Simulation summary

| Formula | Method | Remark | Result |
|---|---|---|---|
| a-Ti0.68Zr0.32Ox | r2SCAN+rVV10 | a learned potential made the glass | isochoric specific heat capacity from harmonic phonons at 500 K 0.703 J/g·K; isochoric specific heat capacity from harmonic phonons at 600 K 0.729 J/g·K |
| a-Ta0.65Al0.27Zr0.08O2.19 | r2SCAN+rVV10 | a learned potential made the glass | isochoric specific heat capacity from harmonic phonons at 100 K 0.141 J/g·K; isochoric specific heat capacity from harmonic phonons at 150 K 0.210 J/g·K; isochoric specific heat capacity from harmonic phonons at 200 K 0.265 J/g·K; isochoric specific heat capacity from harmonic phonons at 250 K 0.308 J/g·K; isochoric specific heat capacity from harmonic phonons at 300 K 0.341 J/g·K; isochoric specific heat capacity from harmonic phonons at 400 K 0.385 J/g·K |
| a-Al0.38K0.25Ca0.21Si0.16O1.23 | r2SCAN+rVV10 | a learned potential made the glass | isochoric specific heat capacity from harmonic phonons at 500 K 0.907 J/g·K; isochoric specific heat capacity from harmonic phonons at 600 K 0.946 J/g·K |
| a-SiH (ρ = 2.073 g/cm³) | r2SCAN+rVV10 | a learned potential made the glass | isochoric specific heat capacity from harmonic phonons at 500 K 1.23 J/g·K; isochoric specific heat capacity from harmonic phonons at 600 K 1.31 J/g·K |
| a-Al0.76Si0.12Zr0.12Ox | r2SCAN+rVV10 | a learned potential made the glass | isochoric specific heat capacity from harmonic phonons at 500 K 0.895 J/g·K; isochoric specific heat capacity from harmonic phonons at 600 K 0.943 J/g·K |
| a-Se0.54Sb0.27S0.1In0.09 | r2SCAN+rVV10 | a learned potential made the glass | isochoric specific heat capacity from harmonic phonons at 100 K 0.207 J/g·K; isochoric specific heat capacity from harmonic phonons at 150 K 0.240 J/g·K; isochoric specific heat capacity from harmonic phonons at 200 K 0.256 J/g·K; isochoric specific heat capacity from harmonic phonons at 250 K 0.264 J/g·K; isochoric specific heat capacity from harmonic phonons at 300 K 0.269 J/g·K; isochoric specific heat capacity from harmonic phonons at 400 K 0.273 J/g·K |
| a-Se0.59Ge0.23Sb0.18 | r2SCAN+rVV10 | a learned potential made the glass | isochoric specific heat capacity from harmonic phonons at 500 K 0.288 J/g·K; isochoric specific heat capacity from harmonic phonons at 600 K 0.289 J/g·K |
| a-Si3C7 (ρ = 2.770 g/cm³) | r2SCAN+rVV10 | a learned potential made the glass | isochoric specific heat capacity from harmonic phonons at 500 K 1.09 J/g·K; isochoric specific heat capacity from harmonic phonons at 600 K 1.18 J/g·K |
| a-Te0.77As0.23 | r2SCAN+rVV10 | a learned potential made the glass | isochoric specific heat capacity from harmonic phonons at 100 K 0.177 J/g·K; isochoric specific heat capacity from harmonic phonons at 150 K 0.196 J/g·K; isochoric specific heat capacity from harmonic phonons at 200 K 0.204 J/g·K; isochoric specific heat capacity from harmonic phonons at 250 K 0.208 J/g·K; isochoric specific heat capacity from harmonic phonons at 300 K 0.210 J/g·K; isochoric specific heat capacity from harmonic phonons at 400 K 0.213 J/g·K |
| a-Ge0.41Te0.31As0.2Sn0.08 | r2SCAN+rVV10 | a learned potential made the glass | isochoric specific heat capacity from harmonic phonons at 100 K 0.196 J/g·K; isochoric specific heat capacity from harmonic phonons at 150 K 0.229 J/g·K; isochoric specific heat capacity from harmonic phonons at 200 K 0.243 J/g·K; isochoric specific heat capacity from harmonic phonons at 250 K 0.251 J/g·K; isochoric specific heat capacity from harmonic phonons at 300 K 0.255 J/g·K; isochoric specific heat capacity from harmonic phonons at 400 K 0.260 J/g·K |
| a-Ta0.52Al0.48O2.02 | r2SCAN+rVV10 | a learned potential made the glass | isochoric specific heat capacity from harmonic phonons at 500 K 0.464 J/g·K; isochoric specific heat capacity from harmonic phonons at 600 K 0.484 J/g·K |
| a-Al0.66Y0.34Ox | r2SCAN+rVV10 | a learned potential made the glass | isochoric specific heat capacity from harmonic phonons at 500 K 0.743 J/g·K; isochoric specific heat capacity from harmonic phonons at 600 K 0.776 J/g·K |
| a-Si0.83P0.17Ox | r2SCAN+rVV10 | a learned potential made the glass | isochoric specific heat capacity from harmonic phonons at 100 K 0.262 J/g·K; isochoric specific heat capacity from harmonic phonons at 150 K 0.409 J/g·K; isochoric specific heat capacity from harmonic phonons at 200 K 0.534 J/g·K; isochoric specific heat capacity from harmonic phonons at 250 K 0.640 J/g·K; isochoric specific heat capacity from harmonic phonons at 300 K 0.730 J/g·K; isochoric specific heat capacity from harmonic phonons at 400 K 0.869 J/g·K |
| a-Ti0.71Al0.29O1.86 | r2SCAN+rVV10 | a learned potential made the glass | isochoric specific heat capacity from harmonic phonons at 100 K 0.233 J/g·K; isochoric specific heat capacity from harmonic phonons at 150 K 0.391 J/g·K; isochoric specific heat capacity from harmonic phonons at 200 K 0.522 J/g·K; isochoric specific heat capacity from harmonic phonons at 250 K 0.623 J/g·K; isochoric specific heat capacity from harmonic phonons at 300 K 0.700 J/g·K; isochoric specific heat capacity from harmonic phonons at 400 K 0.801 J/g·K |
| a-Bi0.39Al0.21W0.1Te0.3O1.8 | r2SCAN+rVV10 | a learned potential made the glass | isochoric specific heat capacity from harmonic phonons at 100 K 0.156 J/g·K; isochoric specific heat capacity from harmonic phonons at 150 K 0.212 J/g·K; isochoric specific heat capacity from harmonic phonons at 200 K 0.255 J/g·K; isochoric specific heat capacity from harmonic phonons at 250 K 0.287 J/g·K; isochoric specific heat capacity from harmonic phonons at 300 K 0.312 J/g·K; isochoric specific heat capacity from harmonic phonons at 400 K 0.344 J/g·K |
| a-Se0.61Sb0.39 | r2SCAN+rVV10 | a learned potential made the glass | isochoric specific heat capacity from harmonic phonons at 100 K 0.201 J/g·K; isochoric specific heat capacity from harmonic phonons at 150 K 0.230 J/g·K; isochoric specific heat capacity from harmonic phonons at 200 K 0.242 J/g·K; isochoric specific heat capacity from harmonic phonons at 250 K 0.248 J/g·K; isochoric specific heat capacity from harmonic phonons at 300 K 0.252 J/g·K; isochoric specific heat capacity from harmonic phonons at 400 K 0.256 J/g·K |
| amorphous Mg29Zn29Ga23Hf19 oxide | r2SCAN+rVV10 | a learned potential made the glass | isochoric specific heat capacity from harmonic phonons at 100 K 0.188 J/g·K; isochoric specific heat capacity from harmonic phonons at 150 K 0.284 J/g·K; isochoric specific heat capacity from harmonic phonons at 200 K 0.358 J/g·K; isochoric specific heat capacity from harmonic phonons at 250 K 0.414 J/g·K; isochoric specific heat capacity from harmonic phonons at 300 K 0.454 J/g·K; isochoric specific heat capacity from harmonic phonons at 400 K 0.504 J/g·K |
| a-In0.57Hf0.25Zn0.18O1.54 | r2SCAN+rVV10 | a learned potential made the glass | isochoric specific heat capacity from harmonic phonons at 500 K 0.393 J/g·K; isochoric specific heat capacity from harmonic phonons at 600 K 0.404 J/g·K |
| a-Te0.86Ge0.14 | r2SCAN+rVV10 | a learned potential made the glass | isochoric specific heat capacity from harmonic phonons at 100 K 0.172 J/g·K; isochoric specific heat capacity from harmonic phonons at 150 K 0.190 J/g·K; isochoric specific heat capacity from harmonic phonons at 200 K 0.197 J/g·K; isochoric specific heat capacity from harmonic phonons at 250 K 0.201 J/g·K; isochoric specific heat capacity from harmonic phonons at 300 K 0.203 J/g·K; isochoric specific heat capacity from harmonic phonons at 400 K 0.205 J/g·K |
| a-Sn0.36In0.28Zn0.18Zr0.18O1.68 | r2SCAN+rVV10 | a learned potential made the glass | isochoric specific heat capacity from harmonic phonons at 100 K 0.172 J/g·K; isochoric specific heat capacity from harmonic phonons at 150 K 0.255 J/g·K; isochoric specific heat capacity from harmonic phonons at 200 K 0.318 J/g·K; isochoric specific heat capacity from harmonic phonons at 250 K 0.365 J/g·K; isochoric specific heat capacity from harmonic phonons at 300 K 0.398 J/g·K; isochoric specific heat capacity from harmonic phonons at 400 K 0.441 J/g·K |
| an amorphous solid of 69.1% In2O3, 14.1% SnO2, 16.7% ZnO by moles | r2SCAN+rVV10 | a learned potential made the glass | isochoric specific heat capacity from harmonic phonons at 500 K 0.423 J/g·K; isochoric specific heat capacity from harmonic phonons at 600 K 0.435 J/g·K |
| amorphous Sn66Zn27Hf7 oxide | r2SCAN+rVV10 | a learned potential made the glass | isochoric specific heat capacity from harmonic phonons at 500 K 0.448 J/g·K; isochoric specific heat capacity from harmonic phonons at 600 K 0.462 J/g·K |
| amorphous La85Ta9Hf6 oxide | r2SCAN+rVV10 | a learned potential made the glass | isochoric specific heat capacity from harmonic phonons at 500 K 0.357 J/g·K; isochoric specific heat capacity from harmonic phonons at 600 K 0.364 J/g·K |
| amorphous Si72Y18Al10 oxide | r2SCAN+rVV10 | a learned potential made the glass | isochoric specific heat capacity from harmonic phonons at 500 K 0.836 J/g·K; isochoric specific heat capacity from harmonic phonons at 600 K 0.886 J/g·K |
| a-Si0.61Ti0.18P0.14Zr0.07O2.07 | r2SCAN+rVV10 | a learned potential made the glass | isochoric specific heat capacity from harmonic phonons at 500 K 0.879 J/g·K; isochoric specific heat capacity from harmonic phonons at 600 K 0.933 J/g·K |
| Co0.63Fe0.26B0.11 amorphous alloy | r2SCAN | a learned potential made the glass | isochoric specific heat capacity from harmonic phonons at 500 K 0.452 J/g·K; isochoric specific heat capacity from harmonic phonons at 600 K 0.458 J/g·K |
| amorphous aluminum silicon oxynitride (Al0.55Si0.45O0.827N0.599) | r2SCAN+rVV10 | a learned potential made the glass | isochoric specific heat capacity from harmonic phonons at 500 K 0.987 J/g·K; isochoric specific heat capacity from harmonic phonons at 600 K 1.05 J/g·K |
| amorphous silicon-carbon (74 at.% Si and 26 at.% C, ρ = 2.487 g/cm³) | r2SCAN+rVV10 | a learned potential made the glass | isochoric specific heat capacity from harmonic phonons at 500 K 0.906 J/g·K; isochoric specific heat capacity from harmonic phonons at 600 K 0.944 J/g·K |
| a-Zn0.18Ge0.05Te0.77Ox | r2SCAN+rVV10 | a learned potential made the glass | isochoric specific heat capacity from harmonic phonons at 100 K 0.194 J/g·K; isochoric specific heat capacity from harmonic phonons at 150 K 0.266 J/g·K; isochoric specific heat capacity from harmonic phonons at 200 K 0.319 J/g·K; isochoric specific heat capacity from harmonic phonons at 250 K 0.358 J/g·K; isochoric specific heat capacity from harmonic phonons at 300 K 0.387 J/g·K; isochoric specific heat capacity from harmonic phonons at 400 K 0.424 J/g·K |
| amorphous Zr65W14Cu12Si9 | r2SCAN | a learned potential made the glass | isochoric specific heat capacity from harmonic phonons at 500 K 0.257 J/g·K; isochoric specific heat capacity from harmonic phonons at 600 K 0.259 J/g·K |
| amorphous Co44Fe43B13 | r2SCAN | a learned potential made the glass | isochoric specific heat capacity from harmonic phonons at 500 K 0.464 J/g·K; isochoric specific heat capacity from harmonic phonons at 600 K 0.471 J/g·K |
| amorphous silicon boron oxynitride (Si0.76B0.24O1.742N0.092) | r2SCAN+rVV10 | a learned potential made the glass | isochoric specific heat capacity from harmonic phonons at 500 K 1.01 J/g·K; isochoric specific heat capacity from harmonic phonons at 600 K 1.09 J/g·K |